Calculated properties

Task: estimate the RPBE result for a single Ag adatom on Ir(111) (remark: the same calculation in r2SCAN+rVV10 missed its lab check on metal adatoms).
Answer: Ead, free-atom reference (negative for exothermic adsorption) -2.042 eV

Task: estimate the harmonic transition-state theory on optB88-vdW//rev-vdW-DF2 result for the reaction SiF2I2* → SiFI2* + F* on Si-terminated MnP-type RhSi(011) (axes b < a < c) (remark: the same calculation in rev-vdW-DF2 missed its lab check on barriers; the path may rise further; only an estimate, as no saddle converged; further bonds break past the saddle).
Answer: log10(k1/s⁻¹), forward step, T = 200 °C 10.6, log10(k1/s⁻¹), forward step, T = 300 °C 10.9, log10(k1/s⁻¹), forward step, T = 400 °C 11.0, log10 kb (s⁻¹ per site, unit coverages) at 300 °C -1.2 and log10 of the reaction probability per gas-surface collision at 300 °C -0.2

Task: estimate the DFT (PBEsol) result for Hf0.5Zr0.5O2:Si (Pca2₁, Si on 6.25% of cation sites) (fully relaxed (zero stress), one Hf15Zr15Si2O64 SQS realization, single ferroelectric domain, Voigt axes 1 ∥ long lattice vector and 3 ∥ P counted from fluorite) (remark: not checked against measurements).
Answer: elastic constant C44 74 GPa, elastic constant C55 28 GPa and elastic constant C66 91 GPa

Task: estimate the r²SCAN+rVV10 result for a neutral Mg atom on In's site in clean InN(10-10) (1.61 nm² cell).
Answer: Bader charge of the Mg atom (in the top atomic layer) 1.69 e, Bader charge of the Mg atom (in the second atomic layer) 1.70 e, Bader charge of the Mg atom (in the third atomic layer) 1.70 e, Bader charge of the Mg atom (in the fourth atomic layer) 1.70 e and Bader charge of the Mg atom (in the sixth atomic layer) 1.70 e

Q: What does transition-state theory on optB88-vdW//r²SCAN+rVV10 give for the reaction [C2H5O]* + HfCl4 → Cl* + [C2H5O]HfCl3 at a full inhibitor layer of ethanol (bound by EtOH + OH* → C2H5O* + H2O; 5.6 per nm²) on Cu2O(100) with bridging OH at an areal density of 5.6/nm², standing in for copper's native oxide (1.43 nm² supercell, gas pressure 10 Pa) (remark: not checked against measurements; a higher saddle may lie on the way; an unconfirmed saddle; other bonds change too; the separated products may be too high; with estimated vibrations)?
A: The log10 of the net rate per site in s⁻¹ at 150 °C, ignoring competing reactions is -6.6, the log10 of the net rate per site in s⁻¹ at 250 °C, ignoring competing reactions is -5.3 and the log10 of the net rate per site in s⁻¹ at 350 °C, ignoring competing reactions is -4.5.

Task: estimate the DFT (PBEsol) result for the band of the O-H stretch of hydrogen-bonded OH bonded to Hf and Si (one mode per cell) at the reacting site after the step O-H* + HfCl4 → O-HfCl3* + HCl on α-cristobalite SiO2(101) surface with 4.9 single silanol groups per nm² (1.6 nm² supercell) (remark: the product may have lower forms).
Answer: mean bond distance of the stretching bonds 0.998 Å

Task: estimate the DD-RSH-CAM result for a Ge atom occupying a W lattice site (GeW) in tungstia (WO3) [#14] (remark: this charge state isn't settled).
Answer: nearest-neighbour distance dNN of Ge (neighbour: O), charge -3 1.76 Å and Δr(Ge) from the lattice site, q = -3 0.08 Å

Task: estimate the r²SCAN on HSE06 geometries result for a complex of a C atom occupying a N lattice site and the Al vacancy (CN–VAl) in 2H-aluminium nitride (charge -1, spin 1/2, about Cs symmetry, nucleus: N with 3 Al at 1.80 to 1.83 Å, 3.44 Å from the atom with the most spin, mean of 2 alike) (remark: this charge is never the stable one).
Answer: ¹⁴N nuclear quadrupole coupling constant 0.87 MHz and Voronoi spin population of the atom 0.075 electrons

Q: What does r2SCAN meta-GGA give for Bi at the Σ5 (310)[001] symmetric tilt grain boundary in fcc Au (most stable site, one solute atom per 0.54 nm²)?
A: The solute-to-nearest-Au distance for the Bi solute is 2.93 Å, the atoms-in-molecules (AIM) charge of the Bi solute atom is 0.83 e and the Voronoi cell volume of the Bi solute is 22.0 Å3.

Task: estimate the rev-vdW-DF2 result for an adlayer of CuCp on Al-terminated θ-CuAl2(001) (1.83 nm² cell) (remark: the surface itself rearranges).
Answer: work function Φ at 5.5 nm⁻² 5.15 eV and average Bader charge per adsorbate at a coverage of 5.5 nm⁻² -1.37 e

Task: estimate the r2SCAN meta-GGA result for Lu3Ni8Al [#194].
Answer: unit-cell edge length a 4.952 Å and c-axis lattice parameter 15.713 Å

Task: estimate the ωB97M-V//ωB97X-D3(BJ) result for MoI5 → MoI4 + I (gas phase) (remark: not checked against measurements).
Answer: 0 K bond dissociation energy 0.37 eV

Task: estimate the r2SCAN meta-GGA result for a complex of a P atom occupying a Si lattice site and O in an interstitial position (P_Si–O_i) in 4H-carborundum (4H structure, charge state +1, at the silicon site coordinated by 4 C at 1.88 to 1.89 Å and the carbon site coordinated by 4 Si at 1.88 to 1.90 Å).
Answer: Bader charge on a single C atom at 0.9 Å from the defect centre -1.31 e, Bader charge on a single C atom at 2.2 Å from the defect centre -2.44 e, Bader charge on a single Si atom at 2.3 Å from the defect centre 2.79 e, Bader charge on a single Si atom at 2.5 Å from the defect centre 2.85 e, Bader charge on a single C atom at 2.5 Å from the defect centre -2.47 e and Bader charge on a single Si atom at 2.6 Å from the defect centre 2.75 e

Q: What does r2SCAN meta-GGA give for polar orthorhombic (Pca21) Hf0.5Zr0.5O2 ((011) film at 0% biaxial strain, one quasi-random Hf16Zr16O64 cell) (remark: not checked against measurements)?
A: The orientationally averaged static dielectric constant, clamped cell is 23.6, the κ along the surface normal of the film (static, fixed strain) is 25.2, the direction-averaged optical permittivity is 4.88, the εaa(0) at fixed strain, a being the long axis is 20.5, the static relative permittivity εr along the b axis at constant strain is 25.8 and the ε33^S (static, polar axis c) is 24.6.

Task: estimate the transition-state theory on rev-vdW-DF2 with r²SCAN+rVV10's prefactor result for a single iridium adatom on a bare NiAl(110) surface (remark: the same calculation in r2SCAN+rVV10 missed its lab check on barriers).
Answer: surface-diffusion hop rate per path, lowest-barrier direction, 25 °C 16 s⁻¹, surface-diffusion hop rate per path, lowest-barrier direction, 100 °C 2900 s⁻¹, surface-diffusion hop rate per path, lowest-barrier direction, 250 °C 1.1e+06 s⁻¹ and surface-diffusion hop rate per path, lowest-barrier direction, 400 °C 2.8e+07 s⁻¹

Task: estimate the HSE06 ΔSCF on r²SCAN geometries result for a low-density a-InGaZnO4 model with ρ = 5.53 g·cm⁻³ (quenched sample no. 5, free of defects) (remark: such values missed their lab check; a learned potential made the glass).
Answer: change in the average core-level separation Eb(O 1s) − Eb(In 3d) compared with the In2O3 crystal 0.23 eV, Δ(ΔBE) vs. crystalline β-Ga2O3 (mean O 1s BE minus mean Ga 2p BE) -0.23 eV and change in the average core-level separation Eb(O 1s) − Eb(Zn 2p) compared with the ZnO crystal -0.22 eV

Q: What does rev-vdW-DF2 give for SiMe3(NEt2) adsorbed on bare Cu(111) (molecular adsorbate, areal density 1.14 nm⁻²) (remark: the same calculation in r2SCAN+rVV10 missed its lab check)?
A: The adsorbate binding energy Eb (more negative = stronger binding) is -0.71 eV.

Q: What does r2SCAN meta-GGA give for hafnium(III) nitride (HfN) [#225] (tensile axis ∥ [100], all other σij = 0) (remark: not checked against measurements; in r2SCAN an instability sets in before the peak)?
A: The ε_eng at peak tensile stress is 11 %.

Q: What does B3LYP-D4/C-PCM give for the second transition state in the aqueous cleavage of the Si-N bond of Si(OH)3-NHBH2 (a cluster model of SiBN) by acid hydrolysis with H3O⁺ (3 further explicit waters, etchant at 1 mol/L, associative path; at this point: Si-N breaks and 2 H transfers)?
A: The r(Si–N_leaving) is 2.068 Å and the imaginary-mode frequency νi (magnitude) is 590 cm⁻¹.

Task: estimate the LAK with a full core hole on r²SCAN geometries result for an O atom (neighbours In at 2.10 Å (which has 6 O), In at 2.17 Å (7 O), In at 2.26 Å (6 O), In at 2.58 Å (6 O)) in In-Ga-Zn oxide (amorphous, 10:1:1 metal atomic ratio) (melt-quench model no. 2, without defects, 1 eV smearing, energy calibration from the experimental ZnO peak position) (remark: such values missed their lab check; a learned potential made the glass).
Answer: rising-edge energy at 0.25 Mb in the O K-edge absorption spectrum 531.32 eV, centroid energy of the O K-edge absorption spectrum between 528 and 548 eV 537.91 eV, E_peak (O K-edge XAS, peak 1 of 2) 533.1 eV and O K-edge absorption peak energy (2nd of 2 peaks) 537.0 eV

Task: estimate the r2SCAN meta-GGA result for As substituting for Si at the Σ5 (001) twist grain boundary in diamond-cubic Si (substituting for Si 0.7 Å from the boundary plane, charge +1, one solute atom per 1.48 nm²) (remark: not checked against measurements; no finite-size charge correction).
Answer: segregation energy ΔE_seg from a bulk Si substitutional site (negative if bound) -0.26 eV

Q: What does r2SCAN meta-GGA give for an In atom (bonded to 5 O; 3.67 Å from the defect) at an O vacancy holding one H (charge +1; as H on metal; the missing O was bonded to 1 In, 1 Ga and 2 Zn; nearest metals Ga at 1.8 Å, Zn at 2.0 Å, Zn at 2.4 Å, In at 2.6 Å and Zn at 3.5 Å) in In-Ga-Zn oxide (amorphous, 2:1:3 metal atomic ratio) (remark: such values missed their lab check, which had only other elements; a learned potential made the glass)?
A: The nuclear quadrupole interaction constant C_Q(¹¹⁵In) is 374 MHz and the quadrupole asymmetry parameter η is 0.20.

Q: What does DFT (PBEsol) give for YCu2Sn2 [#129] (r²SCAN geometry)?
A: The ρ₀λ product along a (constant mean free path approximation) is 14.8 ×10⁻¹⁶ Ω m², the c-axis ρ₀λ figure of merit in the constant-mean-free-path approximation is 19.8 ×10⁻¹⁶ Ω m² and the resistivity-mean free path product ρλ in the constant-λ approximation (from the orientationally averaged conductivity) is 16.2 ×10⁻¹⁶ Ω m².

Q: What does DFT (PBEsol) give for LaPdIn2 [#63] (crystal structure from r2SCAN, cell edges a, c, b in order of increasing length)?
A: The average carrier speed at the Fermi level is 3.76 ×10⁵ m/s.

Task: estimate the DFT-LDA result for defective rutile TiO2 with 2 Ti substituted by W and 1 additional Ti atom removed in a cell of 8 formula units (lowest arrangement found, stress-free, space group C2/m, the ideal rutile cell's axes a ≤ b, single domain at 0 K and fixed strain) (remark: the same calculation in r2SCAN+rVV10 missed its lab check; undoped rutile TiO2 comes out much too soft).
Answer: lowest principal static dielectric constant 43.0, middle principal value of the diagonalised static permittivity tensor 85.4 and static dielectric constant κ along the highest-permittivity principal axis 102

Q: What does r²SCAN ΔSCF give for an O atom (of a hydroxyl; neighbours Ga at 1.96 Å (which has 4 O), Ga at 2.20 Å (5 O), In at 2.37 Å (5 O); H at 0.976 Å; 0.98 Å from the defect) at interstitial H (charge -1; as a hydroxyl; nearest metals Ga at 2.5 Å, Ga at 2.6 Å, In at 2.8 Å, Ga at 3.1 Å and Ga at 3.1 Å) in amorphous In-Ga-Zn oxide (In:Ga:Zn = 2:1:1) (remark: a learned potential made the glass; it may ionize in a larger cell; metals trap two of the electrons, and in HSE06 such forms are almost never as stable as charge +1; includes a lasting rearrangement of the glass; without the cell's charged background, about 0.2 eV higher per unit of positive charge)?
A: The ΔBE(O 1s) relative to the O mean in the defect-free film is 1.48 eV.

Q: What does r²SCAN+rVV10 give for germanium-doped Hf0.25Zr0.75O2, antipolar orthorhombic phase (Pbca), dopant concentration 6.25% of cation sites (no applied stress, one SQS realization with cell contents Zr23Hf7Ge2O64)?
A: The V per cation is 33.11 Å3.

Q: What does a collision-limit estimate on ωB97M(2)//PBE0-D3(BJ) give for the gas-phase reaction PH2(SMe) → PH2 + SMe (remark: not checked against measurements)?
A: The upper limit of log10 k∞ (k∞ in s⁻¹) at 200 °C is -11.7, the upper limit of log10 k∞ (k∞ in s⁻¹) at 300 °C is -6.5 and the upper limit of log10 k∞ (k∞ in s⁻¹) at 400 °C is -2.9.

Q: What does ωB97X-D3(BJ) give for the gas-phase ligand-exchange reaction Al(CH3)2Cl + AlI3 → Al(CH3)ClI + Al(CH3)I2?
A: The r(Al–I) for the bond formed in the first product is 2.44 Å, the Mayer's bond order for the new aluminum-iodine bond in the first-listed product is 1.22, the Hirshfeld stockholder charge on the first product's aluminum atom is 0.50 e, the r(Al–C) for the bond formed in the second product is 1.93 Å, the Mayer bond order between the newly bonded Al and C atoms in the second product is 1.14 and the Hirshfeld charge on Al in the second product is 0.44 e.

Task: estimate the r²SCAN+rVV10 result for one He atom in Al2SiO5 glass (at the bottleneck of one simulation cell, within a ring of 4 Al, 2 Si and 6 O, centered 1.73 Å from the nearest atom of the unperturbed glass, shortest contact He···O 2.11 Å) (remark: not checked against measurements; a learned potential made the glass).
Answer: activation energy of permeability (peak of the lowest-barrier path across the glass, gas-phase reference) 0.94 eV, diffusion activation energy ED (maximum along the most favourable pathway through the glass, measured from the most stable site) 0.96 eV and ΔZPE (permeation barrier) 0.07 eV

Q: What does HSE06 on r²SCAN geometries give for an O atom (bonded to 2 In and 1 Ga; to 3 In and 1 Ga without the defect; 2.60 Å from the defect) at interstitial H (charge +1; as a hydroxyl; nearest metals Ga at 2.3 Å, In at 2.6 Å, In at 2.8 Å, In at 3.0 Å and In at 3.0 Å) in amorphous indium-gallium oxide (3:1 In:Ga) (remark: such values missed their lab check; a learned potential made the glass)?
A: The C_Q (e²qQ/h) of ¹⁷O is 6.19 MHz.

Q: What does r²SCAN-D4//ωB97X-D3(BJ) give for the dipolar dissociation (DD) channel e⁻ + SiCl3(NiPr2) → Cl⁻ + [SiCl2(NiPr2)]⁺ + e⁻ (gas phase) (remark: not checked against measurements)?
A: The thermodynamic threshold (T = 0 K) is 7.50 eV.